{"compound": "Hf3Nb3C4", "space_group": "P3m1", "system": "at 7.5 GPa", "method": "MACE-MPA-0 (machine-learned potential)", "mean atomic volume [Å³/atom]": 13.8}
{"compound": "LiHV2O6", "space_group": "R3", "method": "PBEsol", "mean atomic volume [Å³/atom]": 9.3}